Simulation summary

PBEsol on HSE06 geometries predicts that Hf on the In site next to a missing Zn atom in InGaZnO₄ (P2/m, monoclinic) (Ga and Zn ordered in rows, charge 0, spin 1/2, on the In site with 6 O at a mean 2.19 Å, about C1 symmetry, nucleus: Zn with 4 O at 1.97 to 1.99 Å, 1.99 Å from the atom with the most spin) (remark: this charge is never the stable one; the isotropic part lacks core polarization) has a ⁶⁷Zn Fermi contact parameter a of -14.1 MHz and an axial hyperfine parameter b(⁶⁷Zn) (where A∥ = a + 2b) of -1.65 MHz.
PBEsol on HSE06 geometries predicts that Ag on the Zn site in wurtzite ZnO (charge 0, spin 1/2, about C3v symmetry, nucleus: Zn with 4 O at 1.95 to 1.98 Å, 3.23 Å from the atom with the most spin, mean of 3 alike) (remark: the isotropic part lacks core polarization) has a ⁶⁷Zn Fermi contact parameter a of -2.94 MHz and an axial hyperfine parameter b(⁶⁷Zn) (where A∥ = a + 2b) of 1.05 MHz.